PaSO [F-43m], N substituting for S, 1 in 8
functional: r2SCAN+SOC
density of states within about 0.4 eV of the Fermi energy: 1.107 states/eV per atom

PbZnSeTe [R3m]
functional: PET-MAD-S 1.6+D3(BJ) (machine-learned potential)
atomic volume: 31.8 Å³/atom

orthorhombic Na<sub>4</sub>ZnCdS<sub>4</sub>(001) surface [No. 23], 21.8 Å thin film
functional: PBEsol
calculated direct band gap: 2.107 eV

LiNbO3-type LiTaO<sub>3</sub>, neutral tantalum vacancy, 40-atom supercell
functional: r2SCAN
avg. 1NN radial relaxation around the defect (+ outward, − inward): 0.240 Å
largest displacement of a host atom: 0.713 Å

MnFeB2 [Pmn21], (100) surface, 4.4 Å film
functional: PBEsol
average nearest-neighbor distance: 1.922 Å
separation of the film's two opposite outermost atomic planes: 2.941 Å
shortest interatomic distance: 1.761 Å

rhombohedral MgGeN<sub>2</sub> [No. 160], neutral germanium antisite on the magnesium site, 28-atom supercell
functional: PBEsol
avg. 1NN radial relaxation around the defect (+ outward, − inward): -0.125 Å
largest displacement of a host atom: 0.153 Å

orthorhombic WGeSi(100) surface [No. 72], 8.0 Å thin film
functional: r2SCAN
remark: doubtful: it includes the strain energy of another functional's geometry
surface formation energy: 2.05 J/m2

orthorhombic Ti<sub>5</sub>CN<sub>4</sub> [No. 71]
functional: PBE
density of states within about 0.2 eV of the Fermi energy: 0.381 states/eV per atom

WMoS2Se2 [P-6m2], Fe substituting for Mo, 25% Fe
functional: r2SCAN+D3(BJ)
total spin magnetic moment of the cell: 2.063 μB
largest local magnetic moment (spin contribution): 2.479 μB

rhombohedral Co<sub>2</sub>Ni<sub>3</sub>Cu<sub>2</sub>(11-20) surface [No. 160], 6.2 Å thin film
functional: PBE
surface formation energy: 2.10 J/m2

cotunnite-type SrH<sub>2</sub>(001) surface [No. 62], 10.8 Å thin film
functional: HSE06@PBE
CBM depth below vacuum: 1.03 eV

CePt2Si2 [P4/nmm], (100) surface, 6.3 Å film
functional: PBEsol
average nearest-neighbor distance: 2.532 Å
separation of the film's two opposite outermost atomic planes: 4.443 Å
shortest interatomic distance: 2.353 Å

InBiPBr, sulfur dopant on a bromine site in a sheet, in-plane strain ε<sub>xx</sub> = ε<sub>yy</sub> = +2%, 11.1% S
functional: PBEsol
remark: doubtful
work function φ: 5.35 eV

monoclinic PtP<sub>2</sub>SnSe<sub>6</sub> [No. 5], isolated sheet, number of layers: 2
functional: PBE
CBM depth below vacuum: 4.33 eV

B1 AlN(001) surface, 4.0 Å thin film
functional: PBE
remark: doubtful: it includes the strain energy of another functional's geometry
surface formation energy: 1.24 J/m2

ScSbSeTe<sub>2</sub>, neutral tellurium vacancy (next to 3 Sc) in a sheet, 35-atom supercell
functional: PBEsol
remark: doubtful
work function φ: 4.73 eV